Calculated properties

Fm-3m NiSi2(111) on P-3m1 Ge2Sb2Te5(0001) | r²SCAN+rVV10 with HSE06 band edges (remark: this method failed a lab check: a barrier's change between two metals on one substrate) | φ_Bn -0.07 eV | φ_Bp 0.40 eV
MgSiAs2(001) on InGaP2(001) [zincblende (100)], coincidence cell 3 | HSE06 (remark: not checked against measurements) | VBO (MgSiAs2 relative to InGaP2) 0.14 eV | CBO (MgSiAs2 relative to InGaP2) 0.09 eV